DFT results

compound; space group; functional; result
Sr2TmNbO6; Imm2, orthorhombic; HSE06 with independent particles; "Vd (HSE06 bands) 33.5; electronic dielectric constant ε∞ (HSE06, IPA) 3.83; optical absorption coefficient at 193 nm (HSE06 bands) 64.77 per μm"
NiMnF6; R-3; HSE06 with independent particles; "Vd (HSE06 bands) 20.0; electronic dielectric constant ε∞ (HSE06, IPA) 2.89; optical absorption coefficient at 193 nm (HSE06 bands) 27.03 per μm"
MnCr2O4; Fd-3m, cubic; HSE06 with independent particles; "Vd (HSE06 bands) 30.3; electronic dielectric constant ε∞ (HSE06, IPA) 4.15; optical absorption coefficient at 193 nm (HSE06 bands) 45.19 per μm"
SrZnO2; Pnma; HSE06 with independent particles; "Vd (HSE06 bands) 32.9; electronic dielectric constant ε∞ (HSE06, IPA) 3.45; optical absorption coefficient at 193 nm (HSE06 bands) 18.46 per μm"
Ti3Sn2O10; Cmm2, orthorhombic; HSE06 with independent particles; "Vd (HSE06 bands) 22.4; electronic dielectric constant ε∞ (HSE06, IPA) 4.65; optical absorption coefficient at 193 nm (HSE06 bands) 67.48 per μm"
Sc3AlO6; R-3, rhombohedral; HSE06 with independent particles; "Vd (HSE06 bands) 48.1; electronic dielectric constant ε∞ (HSE06, IPA) 3.56"
clinopyroxene CaMnSi2O6; -; HSE06 with independent particles; "Vd (HSE06 bands) 65.8; electronic dielectric constant ε∞ (HSE06, IPA) 2.83; optical absorption coefficient at 193 nm (HSE06 bands) 3.47 per μm"
Rb2FeF4; I4/mmm, tetragonal; HSE06 with independent particles; "Vd (HSE06 bands) 85.7; electronic dielectric constant ε∞ (HSE06, IPA) 2.12; optical absorption coefficient at 193 nm (HSE06 bands) 0.63 per μm"
Cs2VF5; P4/mmm, tetragonal; HSE06 with independent particles; "Vd (HSE06 bands) 73.2; electronic dielectric constant ε∞ (HSE06, IPA) 2.15; optical absorption coefficient at 193 nm (HSE06 bands) 0.441 per μm"
K2NaMoF6; Fm-3m, cubic; HSE06 with independent particles; "Vd (HSE06 bands) 86.8; electronic dielectric constant ε∞ (HSE06, IPA) 2.11; optical absorption coefficient at 193 nm (HSE06 bands) 0.055 per μm"
NaTl2MoF6; Fm-3m, cubic; HSE06 with independent particles; "Vd (HSE06 bands) 37.5; electronic dielectric constant ε∞ (HSE06, IPA) 2.99; optical absorption coefficient at 193 nm (HSE06 bands) 21.701 per μm"